Simulation summary

compound  symmetry  case  functional  result
MnAuSn  F-43m  double counting: following, bands: r2scan, kelvin: 600, wavelength: 5000  r2SCAN+DMFT at 600 K, paramagnetic, from the conductivity under 0.5 eV  DMFT plasma energy from the partial conductivity sum rule with a cutoff of 0.5 eV 5.30 eV
tetragonal Mg4SnAs2Se3 (118)  I-4m2, No. 119  -  r²SCAN  surface energy σ 0.63 J/m^2
orthorhombic NbV2Si  Ama2, No. 40  -  r²SCAN  magnetization M 0.23 Bohr magnetons per atom
monoclinic Sc7Ti2TaN10  C2/m, No. 12  -  r2SCAN, from the optical spectrum  plasma frequency of the conduction electrons 4.83 eV